Computed values

cobalt platinum nickel silicide (CoPtNi₂Si₂) [P4mm, #99] | HSE06 | N(E) within ~0.4 eV of E_F 0.384 states/eV per atom
intermetallic Fe₈Al [I4/mmm, #139], neutral interstitial O atom, cell size N_atoms = 27 | HSE06 | N(E) within ~0.4 eV of E_F 0.378 states/eV per atom | near-E_F spin polarization -49.88 % | total spin magnetic moment of the cell 66.87 Bohr magnetons | largest atomic spin magnetic moment 3.068 Bohr magnetons
intermetallic MgTiGa₂ [P4/mmm, #123], Mg-site Cd, site fraction 1/8 | PBEsol | N(E) within ~0.4 eV of E_F 0.416 states/eV per atom
BaIr2Sn2 [Cmme], Ni substituting for Ir (4-fold site), 1 in 12 | PBEsol | N(E) within ~0.4 eV of E_F 0.639 states/eV per atom
intermetallic ZnAl [P4/nmm, #129], neutral missing Al atom, cell size N_atoms = 32 | LDA (remark: doubtful) | N(E) within ~0.4 eV of E_F 0.357 states/eV per atom
trititanium aluminide [I4/mmm, #139] | PBEsol | N(E) within ~0.4 eV of E_F 1.083 states/eV per atom
Cr2AgS4 [I41/amd] | LDA | N(E) within ~0.4 eV of E_F 0.445 states/eV per atom | near-E_F spin polarization 79.24 % | largest atomic spin magnetic moment 2.947 Bohr magnetons
PtSeTe [C2/m], neutral H interstitial, 36-atom cell | HISS | N(E) within ~0.4 eV of E_F 0.202 states/eV per atom